Calculated properties

According to r²SCAN+SOC, a neutral C vacancy (next to 6 Nb) in Zr2Nb2C3 [R-3m] (28-atom cell) has an electronic density of states near the Fermi level (within about 0.4 eV) of 0.440 states/eV per atom.

According to DFT-PBEsol, the point defect Sr_Pb in monoclinic rubidium thorium lead sulfide (Rb2ThPbS4) [P2/m] (1 out of 4) has a substitutional energy of -3.25 eV.

At the DFT-HSE06 level, a (0001) slab of hexagonal calcium indium nitride (Ca3InN3) [P6_3/m] (7.5 Å thin film) shows a surface energy σ of 0.55 J/m2.

According to AM05, the point defect Bi_V (site 2 of 3) in trigonal barium vanadium oxide (Ba5V5O14) [P-3m1] (1 out of 5) has an electronic density of states near the Fermi level (within about 0.4 eV) of 0.295 states/eV per atom, a spin polarisation near the Fermi level of 59.28 %, a net spin magnetic moment per cell of 1.005 μB and a largest atomic spin magnetic moment of 1.241 μB.

At the DFT-r2SCAN level, a (010) slab of monoclinic AuCuNi3Sn2 intermetallic [Cm] (9.8 Å thin film) shows a ⟨dNN⟩ of 2.457 angstrom, a slab thickness d between the centres of the outermost atoms of 8.148 angstrom and a minimum nearest-neighbour distance of 2.328 angstrom.

At the PET-OMat-S (machine-learned potential) level, the point defect Vac_Sr[0] (14-fold site) in hexagonal Ba2Sr3In5Sn intermetallic [P-6m2] (33 atoms per supercell, pure elements as reference) shows a formation energy of 1.17 eV.

According to MACE-MPA-0 (machine-learned potential), monoclinic rubidium nickel oxide (Rb4NiO4) [C2/m] has a min. optical phonon freq. at Γ (imag. as negative) of 61.44 cm^-1.

At the DFT-PBEsol level, a (10-10) slab of hexagonal lanthanum aluminum antimonide (La6AlSb2) [P-62m] (22.0 Å thin film) shows a surface energy σ of 0.91 J/m2.

At the DFT-HSE06 level, the point defect C_N in monoclinic La3NTe3 [C2/m] (1 out of 4) shows a calculated widest band gap in the vicinity of the Fermi level of 0.827 eV, a calculated highest occupied to lowest unoccupied eigenvalue gap of 0.642 eV, a net spin magnetic moment per cell of 1 μB and a largest atomic spin magnetic moment of 0.294 μB.

At the DFT-PBEsol level, the point defect Ti_Zr (site 1 of 2) in hexagonal zirconium palladium arsenide (ZrPdAs) [P6_3/mmc] (1 out of 16) (remark: doubtful) shows a net spin magnetic moment per cell of 0.336 μB and a largest atomic spin magnetic moment of 0.221 μB.

At the r²SCAN+rVV10 level, a (010) slab of monoclinic iron bismuth tin oxide (FeBi2SnO6) [P2_1/c] (9.0 Å thin film) shows a largest atomic spin magnetic moment of 3.458 μB.

At the HSE06+D3(BJ) level, a nanosheet of monoclinic Sn4PtS9Se [Cm] (1L) shows a calculated band gap of 2.46 eV.

According to PBEsol+SOC, the point defect Ge_Fe (next to 8 Fe) in D03 Fe3Ga [Fm-3m] (16.7% Ge doping) has an electronic density of states near the Fermi level (within about 0.4 eV) of 0.945 states/eV per atom, a net spin magnetic moment per cell of 2.649 μB, a largest atomic spin magnetic moment of 2.279 μB and a largest absolute orbital contribution to an atom's magnetic moment of 0.052 μB.

According to DFT (LDA), Tl substituting for In in Ti5In2 [C2/m] (1 in 8) has an electronic density of states near the Fermi level (within about 0.4 eV) of 1.194 states/eV per atom.

According to DFT (LDA), the (100) surface of In5PAs2Sb2 [Imm2] (8.8 Å film) has an EA of 4.14 eV.

At the DFT-PBEsol level, the tetragonal ScGeTaO6 (100) surface [P4_2nm] (4.6 Å thin film) shows a surface energy σ of 1.02 J/m2.